DFT results

| crystal | symmetry | system | theory | remark | E_surf [J/m2] | observed |
|---|---|---|---|---|---|---|
| Ge3STe2 | Cm | (010) surface, 4.0 Å film | DFT-PBE | doubtful: it includes the strain energy of another functional's geometry | 0.13 | - |
| B2NP | R3m | (11-20) surface, 7.3 Å film | LAK | doubtful: it includes the strain energy of another functional's geometry | 0.52 | - |
| silicon(IV) oxide (SiO2) | #33 | (100)-oriented surface, film thickness 10.2 Å | DFT-r2SCAN | doubtful: it includes the strain energy of another functional's geometry | 2.19 | SiO2 (phase not stated): mean surface energy 0.287 J/m² |
| α-elemental iron | - | (111)-oriented surface, film thickness 7.2 Å | DFT (LDA) | doubtful: it includes the strain energy of another functional's geometry | 3.47 | Fe (δ, Im-3m): mean surface energy 2.08 J/m² (polycrystal) |
| TaWMo2Si8 | #35 | (010)-oriented surface, film thickness 3.9 Å | DFT-PBE | doubtful: it includes the strain energy of another functional's geometry | 2.24 | - |
| LiC6 | #191 | (10-10)-oriented surface, film thickness 11.2 Å | DFT-r2SCAN | doubtful: it includes the strain energy of another functional's geometry | 4.07 | - |
| MnZn4Se5 | R3m | (11-20) surface, 6.1 Å film | DFT-PBE | - | 0.35 | - |
| B1 scandium monosulphide | - | (001)-oriented surface, film thickness 7.7 Å | DFT-PBEsol | - | 0.59 | - |
| GaAl2PAs2 | P3m1 | (11-20) surface, 5.9 Å film | SCAN | doubtful: it includes the strain energy of another functional's geometry | 0.93 | - |
| CuInS2 | P3m1 | (11-20) surface, 7.9 Å film | PET-OMat-S (machine-learned potential) | - | 0.29 | - |
| InCu2Sb | #187 | (11-20)-oriented surface, film thickness 6.3 Å | DFT-PBE | - | 0.76 | - |
| rock-salt lead monotelluride | #225 | (001)-oriented surface, film thickness 9.8 Å | DFT-PBE | - | 0.20 | - |
| KFe2As2 | #139 | (101)-oriented surface, film thickness 7.2 Å | SevenNet-l3i5 (machine-learned potential) | - | 0.79 | - |
| calcium magnesium silicide (CaMgSi) | #62 | (010)-oriented surface, film thickness 4.4 Å | DFT-r2SCAN | doubtful: it includes the strain energy of another functional's geometry | 0.98 | - |
| Na2PtC2 | P-3m1 | (11-20) surface, 6.8 Å film | DFT-PBE | - | 0.43 | - |
| AlCu | #187 | (11-20)-oriented surface, film thickness 8.3 Å | DFT-PBEsol | doubtful: the k-mesh, or the interpolation on it, may be too coarse | 1.29 | - |